First-principles data

Task: estimate the r2SCAN result for the Ca-Zr-Ir compound CaZr2Ir2 (No. 139).
Answer: −ΔE_rxn for H2 uptake 2.03 eV per molecule and H2 uptake by weight in the first reaction step 0.33 %

Task: estimate the HSE06 result for cubic CsClO4 (F-43m).
Answer: calculated band gap E_g 7.4 eV

Task: estimate the r2SCAN result for the Lu-In compound LuIn (No. 123).
Answer: modulus of rigidity 35 GPa and elastic modulus 89 GPa

Task: estimate the DD-RSH-CAM with spin-orbit coupling result for Ga2GeTe (I-42d).
Answer: calculated difference between the lowest direct and fundamental band gaps (E_dir − E_g) in DD-RSH-CAM 0.00 eV